CsNbV2O8 (P21/m) was studied in DFT-r2SCAN, where its average volume of cesium atoms by Bader partitioning equals 36.6 Å3, its average volume of niobium atoms by Bader partitioning equals 8.9 Å3, its average volume of vanadium atoms by Bader partitioning equals 7.8 Å3 and its average volume of oxygen atoms by Bader partitioning equals 17.4 Å3.

LaY5Au4 (P4/mmm) was studied in DFT-r2SCAN, where its gold 5d occupation number per atom equals 9.6 and its band center ε_5d − E<sub>F</sub> of occupied Au states equals -5.05 eV.

Cs<sub>3</sub>SnTe<sub>3</sub> (No. 15) was studied in r²SCAN+rVV10, where its calculated VBM–CBM gap equals 1.5 eV.

Within DFT-r2SCAN, Hf<sub>2</sub>FeSi (No. 63) is found to have a nearest-neighbour Fe–Si distance of 2.44 Å, a nearest-neighbour Hf–Fe distance of 2.66 Å and a nearest-neighbour Hf–Si distance of 2.77 Å.

Within DFT-r2SCAN, Au<sub>14</sub>ZnIn (No. 123) is found to have a nearest-neighbour Au–Zn distance of 2.87 Å, a distance between nearest gold atoms of 2.88 Å and a nearest-neighbour Au–In distance of 2.92 Å.

YB (Pnma) was studied in DFT-r2SCAN, where its volume per atom equals 18 Å3/atom.

Within r²SCAN+rVV10, Pt<sub>4</sub>InBi<sub>12</sub> (No. 204) is found to have a nearest-neighbour Pt–Bi distance of 2.78 Å and a nearest-neighbour In–Bi distance of 3.68 Å.

K<sub>2</sub>CuF<sub>4</sub> (potassium tetrafluorocuprate(II)) (No. 64) was studied in r²SCAN+U, where its Bader partial charge averaged over K sites equals 0.89 e, its Bader partial charge averaged over Cu sites equals 1.41 e and its Bader partial charge averaged over F sites equals -0.80 e.